Simulation summary

Q: What does r²SCAN+U give for Ca2MnO4 in Cmce?
A: The net magnetic moment μ is 0.00 μB per atom.